{"compound": "free-standing (100) slab of cubic (Fm-3m) HfO2 with 6 cation layers", "system": "adsorbate density 2 H2O/25 Å² on each face", "method": "r2SCAN+rVV10", "remark": "not checked against measurements; the film left that phase as it relaxed, and what it became depends on the search; sensitive to the arrangement of H", "average bond length of 1-fold cation-coordinated H2O at the termination with the lower vacuum level [Å]": 2.35, "mean Bader charge on H2O coordinated to 1 cation on the lower-vacuum-level side [e]": 0.01}